We ran r2SCAN+rVV10 on the etch step CF4(g) → CF3 (on 1 Ru) + F (on 3 Ru) (CF4 breaking its C-F bond) on bare Ru(0001) (1.01 nm² cell) and found that its Bader charge on the reacting Ru atom in the transition state is 0.09 e, its Bader charge on the reacting C atom in the transition state is 2.21 e and its Bader charge on the reacting F atom in the transition state is -0.65 e.